Crystal; Space group; Case; Method; Remark; Result
the gas-phase dissociative ionization e⁻ + AlMe(acac) → AlMe⁺ + acac + 2 e⁻; -; acac: acetylacetonato; CCSD(T)//ωB97X-D3(BJ); not checked against measurements; 0 K thermochemical threshold energy 11.86 eV
cubic Ni₃Si; Pm-3m; indium replacing silicon, chemical-potential range limited by precipitation of the pure elements or by vacancies forming spontaneously, without other compounds as competing phases; RPBE on r²SCAN geometries; not checked against measurements; "In impurity formation energy in the Ni-rich limit, referenced to bulk In 0.25 eV; In impurity formation energy in the Si-rich limit, referenced to bulk In 1.96 eV"
surface step Rh(acac)3* → Rh(acac)2* + acac* on a slab of Rh(111) carrying 3.8 preadsorbed CO per nm²; -; 1.57 nm² cell, acac: acetylacetonate; harmonic transition-state theory on rev-vdW-DF2; "this method missed its lab check on clean surfaces' barriers; DFT didn't follow the whole path; may be too fast, as any rise to the separated fragments isn't counted"; "log10 of the rate constant of the forward reaction in s⁻¹ at 200 °C 0.5; log10 of the rate constant of the forward reaction in s⁻¹ at 300 °C 2.8; log10 of the rate constant of the forward reaction in s⁻¹ at 400 °C 4.4"
reaction MeCpH* → (MeCp)* + H* on Hf/N-terminated HfN(100); -; MeCpH: 1-methylcyclopentadiene; optB88-vdW//rev-vdW-DF2; not checked against measurements; reaction energy with each species adsorbed separately -0.65 eV
the reaction AlH(CH3)Cl* → AlHCl* + CH3* on Al/Ru-terminated RuAl(110); -; -; harmonic transition-state theory on rev-vdW-DF2; "this method missed its lab check on barriers; only an estimate, as no saddle converged"; "log10 of the rate constant of the forward reaction in s⁻¹ at 200 °C 9.3; log10 of the rate constant of the forward reaction in s⁻¹ at 300 °C 9.8; log10 of the rate constant of the forward reaction in s⁻¹ at 400 °C 10.1; log10 of the reverse reaction rate per site in s⁻¹ at unit coverages and 300 °C 8.9; log10 γ at 300 °C, γ = reaction probability per gas-surface collision 0.0"
α-quartz SiO₂(10-10) with 7.6 × 10¹⁴ vicinal silanols cm⁻²; -; "etch step (*O)2SiF2 + Cl2(g) → (*O)SiClF2 + *OCl (Cl2 breaking the Si-O back bond; once the site has reacted with 1 HF), computational cell spanning 1.31 nm² in the surface plane"; r²SCAN+rVV10; -; "zero-point contribution to the activation barrier measured from the adsorbed reactant -0.03 eV; zero-point vibrational energy (ZPVE) contribution to the transition state energy relative to isolated reactants 0.00 eV; ΔZPE for reactant adsorption 0.02 eV; change in zero-point energy from the separated reactants to the product 0.01 eV"
interstitial H in amorphous In-Si-O with an In/Si atomic ratio of 5/1; -; -; DFT-r2SCAN; "a learned potential made the glass; not checked against measurements; in r2SCAN it would probably ionise first at some sites"; σ(Ea,min) over sites for a single metal-to-metal H hop, q = -1 0.24 eV
(110) face of GaAs with no preadsorbed species; -; "etch step *Ga + *AsH2 + HBr(g) → *Ga-Br + AsH3(g) (HBr turning AsH2 into AsH3; once the site has reacted with 2 HBr), computational cell spanning 1.35 nm² in the surface plane"; RPBE//r²SCAN+rVV10; not checked against measurements; "E_ads of the reactant (negative if bound) -0.07 eV; reaction energy ΔEr (free reactants → free products) -0.27 eV; ΔEr for the most favorable site identified (isolated reactants → isolated products) -0.61 eV; energy of the adsorbed products relative to the separated reactants -0.55 eV"
amorphous Ga2O3; -; "Ga atom (bonded to 5 O; 2.91 Å from the defect) at an O vacancy holding two H (charge +2; as one H on metal and a hydroxyl; the missing O was bonded to 3 Ga; nearest metals Ga at 1.9 Å, Ga at 2.3 Å, Ga at 2.5 Å, Ga at 2.7 Å and Ga at 2.9 Å)"; DFT-r2SCAN; "not checked against measurements; a learned potential made the glass; without the cell's charged background, about 0.2 eV higher per unit of positive charge; with the core hole its sign may differ"; "Ga 1s binding energy shift in the initial-state approximation, relative to the Ga mean in the pristine film 0.02 eV; initial-state Ga 1s core-level binding energy shift relative to the same atom in the defect-free structure 0.14 eV"
2H-MoSe₂; -; erbium replacing molybdenum; DFT-HSE06; not checked against measurements; maximum stable charge state 0.00 e
amorphous In-Ga-Zn-O (In:Ga:Zn = 4:1:1); -; "In atom (bonded to 5 O; 3.47 Å from the defect) at interstitial H (charge -1; as H on metal; nearest metals In at 1.8 Å, In at 3.1 Å, In at 3.4 Å, In at 3.5 Å and In at 3.5 Å)"; DFT-r2SCAN; "not checked against measurements; a learned potential made the glass; usually not the lowest form at this charge; without the cell's charged background, about 0.2 eV higher per unit of positive charge; with the core hole its sign may differ"; "In 1s binding energy shift in the initial-state approximation, relative to the In mean in the pristine film -0.21 eV; initial-state In 1s core-level binding energy shift relative to the same atom in the defect-free structure -0.05 eV"
CH₂CCH adsorbate on the RhAl(110) slab with mixed Al–Rh termination and a pre-existing adlayer of 5.9 Al(CH₃) units per nm²; -; 1.01 nm² of surface per periodic cell; rev-vdW-DF2; "this method missed its lab check on clean surfaces; an adsorbed state may be short-lived"; "ΔE_form (ref. CH₄(g) and H₂(g)) 5.11 eV; weakening of adsorption relative to the clean surface (positive if weaker) 1.82 eV"
MgZn3Se4; P-43m; Be on Zn's site, an ordered alloy; DFT-r2SCAN; -; Bader charge of the Be atom in charge state 0 1.64 e
clean Si(100)-p(2×2) buckled-dimer surface after addition of 1.7 HCl per nm²; -; recoil ejection of H from the surface, H atom 0.51 Å below the topmost atom, with 1 H-Si bond to the surface, recoil along the outward surface normal, 1.18 nm² cell, 0 K; r²SCAN molecular dynamics; this method missed its lab check on differences between elements' cohesive energies; "minimum recoil energy for ejection 3.61 eV; recoil-threshold to frozen-atom-removal energy ratio 1.03"
hydroxylated monoclinic HfO2(-111), with 2.3 terminal OH and 2.3 bridging OH per nm²; -; "band of the Mo-Cl stretch of Cl bonded to Mo (mixed with the Hf-O stretch of O bonded to Hf and Mo; Hf-O stretch of OH bonded to two Hf; 2 modes per cell) at the reacting site after the step O-H* + MoO2Cl2 → O-MoO2Cl* + HCl, 1.3 nm² cell"; rev-vdW-DF2; "not checked against measurements; the product may have lower forms; less sure, as it couples to atoms that were held"; infrared intensity per cell for polarization perpendicular to the surface 120 km/mol
ordered Hf₀.₅Zr₀.₅O₂; Pc; strontium replacing hafnium next to strontium replacing hafnium, polar orthorhombic phase, Hf and Zr in alternate (001) planes, charge -1, spin 1/2, about C1 symmetry, nucleus: Hf with 7 O at 2.04 to 2.28 Å, 3.11 Å from the atom with the most spin; PBEsol on HSE06 geometries; "this charge is never the stable one; the isotropic part lacks core polarization"; "A_iso(¹⁷⁷Hf) -5.09 MHz; ¹⁷⁷Hf dipolar HFC A_dip (A∥ = A_iso + 2A_dip) -0.23 MHz"
4H-SiC; P63mc; N on C's site next to a vacancy of C, on the hexagonal site of C and the quasi-cubic site of C, net spin 1 μB at charge +2 and 0 μB at charge +1; HISS; "a lower electronic state was found; the pair isn't bound at some charges; such values missed their lab check"; "vertical PL energy, conduction band electron captured by the defect at q = +2 1.09 eV; vertical defect-to-conduction-band transition energy, initial charge +1 2.88 eV; vertical emission energy for recombination of a valence band hole with the defect in charge state +1 0.80 eV; vertical excitation energy from the VBM to the defect level, initial charge state +2 2.59 eV"
Zr atom at the [1-210]-axis symmetric tilt grain boundary on the (20-21) plane of hcp Ru; -; solute swapped for a Ru atom 1.2 Å from the plane of the boundary, one per 0.72 nm² of boundary area; DFT-r2SCAN; this method missed its lab check; segregation energy relative to a substitutional site in bulk Ru (negative = favorable segregation) -0.06 eV
zinc-blende GaSb; F-43m; sulfur replacing antimony, +1 charge state, 1 × 10²⁰ defects per cm³, at 300 K within the relaxation time approximation, excluding scattering by free carriers; PBEsol (partly with r²SCAN force constants) + T-matrix and Boltzmann transport; "the same calculation in r2SCAN missed its lab check on dopants that give free carriers; the defect's scattering is probably a little low; the host's gap nearly or wholly closes in this functional"; "vibrational frequency below which modes carry 50% of the phonon heat flux 1.1 THz; MFP below which phonons contribute 50% of the lattice thermal conductivity 450 nm"
H adsorbed on clean cubic TaN(100), coverage 7.8 nm⁻²; -; simulation cell with a 0.77 nm² cross-section parallel to the surface; r²SCAN+rVV10; "a rebuilt layer, which a real surface needn't reach; from a provisional projection; r2SCAN+rVV10's magnetism here may be an artefact; the starting surface has a lower form"; "initial-state average ICOHP of the back bonds to N left unbroken, for surface Ta that gains 1 added H neighbors -4.11 eV; final-state average ICOHP of the unbroken back bonds to N of surface Ta atoms having 1 added H neighbours -3.74 eV"
one N atom on free-standing monolayer h-BN with a four-atom hole (one N and its three neighbours); -; -; r²SCAN+rVV10; "r2SCAN+rVV10 missed the one such barrier measured; the atom falls into the opening, which then holds it; a hop in from further out wasn't calculated; leaving the opening costs more; changing places with one of the sheet's atoms may be far easier"; sheet-crossing barrier Eb referenced to the landing site 0.00 eV
In-Ga-O in the amorphous phase (In:Ga at. ratio 1:5); -; Ga atom (bonded to 4 O at 1.81 to 1.86 Å) (the higher in coupling of 2 such), sample 8, generated by quenching, no defect introduced; r²SCAN with semicore states; "such values missed their lab check; a learned potential made the glass"; ⁷¹Ga QCC (C_Q) 24.2 MHz
wurtzite ZnO alloyed with Cd at 8.33% of the cation sites; -; film orientation (0001), -3% biaxial strain, single quasi-random Zn₄₄Cd₄O₄₈ supercell, mono-domain; r²SCAN+rVV10; this method missed its lab check; substrate-clamped piezoelectric constant d33,f in the out-of-plane direction 3.72 pm/V
surface reaction SiCl₂(a) → SiCl(a) + Cl(a) on the Si termination of Mo₃Si(110) in the presence of 14.8 preadsorbed Si atoms per nm²; -; 1.35 nm² of surface per periodic cell; harmonic transition-state theory on RPBE//rev-vdW-DF2; "the surface itself rearranges; the layer rearranges into a higher form than its reference, and a lower one may exist; the layer has a lower arrangement that the search missed"; log10 of the reverse reaction rate per site in s⁻¹ at unit coverages and 300 °C 6.6